| formula | space group | theory | result | measured |
|---|---|---|---|---|
| AgCaTi$_{5}$ | No. 160 | DFT (r2SCAN) | ρ 4.68 g/cm^3; energy relative to the most stable decomposition products 280 meV/atom; cohesive energy E$_{c}$ 3.86 eV atom⁻¹; Fermi-level density of states 0.65 per eV per atom | - |
| MgO$_{6}$Y$_{2}$Zr | No. 146 | DFT (r2SCAN) | ρ 4.96 g/cm^3; energy relative to the most stable decomposition products 100 meV/atom; cohesive energy E$_{c}$ 6.84 eV atom⁻¹ | - |
| MoO$_{4}$Zn | No. 82 | DFT (r2SCAN) | ρ 2.55 g/cm^3; cohesive energy E$_{c}$ 5.02 eV atom⁻¹ | MoO4Zn (P-1): density 4.34 g/cm³ |
| InIrO | No. 147 | DFT (r2SCAN) | ρ 11.99 g/cm^3; energy relative to the most stable decomposition products 248 meV/atom; cohesive energy E$_{c}$ 4.95 eV atom⁻¹; Fermi-level density of states 0.27 per eV per atom | - |
| MoCr2Mn2 | I4/mmm | r2SCAN+rVV10 | ρ 7.58 g/cm^3; energy relative to the most stable decomposition products 92 meV/atom; cohesive energy E$_{c}$ 3.99 eV atom⁻¹; Fermi-level density of states 0.43 per eV per atom | - |
| Pd3Ga2O6 | C2/m | DFT (r2SCAN) | ρ 6.82 g/cm^3; cohesive energy E$_{c}$ 4.38 eV atom⁻¹ | - |
| MgSe | P-62m | DFT (r2SCAN) | ρ 3.21 g/cm^3; cohesive energy E$_{c}$ 3.29 eV atom⁻¹ | MgSe (phase not stated): cohesive energy 662 kJ/mol (heats of formation); MgSe (rock salt, Fm-3m): density 4.2 g/cm³ |
| Rb2CuPd2S4 | Cmcm | r2SCAN+rVV10 | ρ 4.47 g/cm^3; energy relative to the most stable decomposition products 36 meV/atom; cohesive energy E$_{c}$ 3.78 eV atom⁻¹ | - |